At the HISS level, an interstitial N2 molecule in amorphous In-Zn oxide (In:Zn = 1:5) (remark: a learned potential made the glass; not checked against measurements; a lower hop is often missed; one hop doesn't show how mobile it is) shows a N$_{2}$ migration barrier standard deviation (lowest single hop per site, over sites next to voids, defect charge 0) of 0.58 eV. At the HSE06 (relaxed in HSE06) level, interstitial N$_{2}$ in a-InGaZnO with In:Ga:Zn = 2:3:1 (remark: a learned potential made the glass; not checked against measurements; a lower hop is often missed; one hop doesn't show how mobile it is) shows a N$_{2}$ migration barrier standard deviation (lowest single hop per site, over sites next to voids, defect charge 0) of 0.71 eV. At the DFT (r2SCAN) level, an interstitial O2 molecule in amorphous In-Ga-Zn oxide (In:Ga:Zn = 2:1:2) (remark: a learned potential made the glass; not checked against measurements; it may sooner change its charge at most sites; a lower hop is often missed; one hop doesn't show how mobile it is; the sites that gave a value needn't be typical) shows an O$_{2}$ migration barrier standard deviation (lowest single hop per site, over sites next to voids, defect charge 0) of 0.55 eV. According to HISS, amorphous In-Zn-O (In:Zn = 1:2) containing one interstitial N$_{2}$ molecule (remark: a learned potential made the glass; not checked against measurements; a lower hop is often missed; one hop doesn't show how mobile it is) has a N$_{2}$ migration barrier standard deviation (lowest single hop per site, over sites next to voids, defect charge 0) of 0.79 eV.